Simulation summary

compound & space group & system & functional & remark & lowest optical-branch frequency at the BZ center (negative for an imaginary mode) [cm-1] \\
\hline
Zn$_2$AlBiO$_6$ & R3 & (11$\bar{2}$0) plane strained biaxially by -3%, remaining dimensions unchanged & PBEsol & - & 136.0 \\
La$_3$CoSn & Pm$\bar{3}$m & biaxial ε$_∥$ = +1.6%, (111) plane & HSE06 & - & 65.13 \\
CdI2-type SiS$_2$ & P$\bar{3}$m1 & - & MACE-MPA-0+D3(BJ) (machine-learned potential) & - & 230.2 \\
SbS$_2$ & C2 & in the unit cell of AsS$_2$ & PET-OMat-S+D3(BJ) (machine-learned potential) & doubtful & 28.67 \\